Computed values

hafnium tungsten nitride (HfWN) (P4/nmm) by HSE06 => theoretical band gap 0.00 eV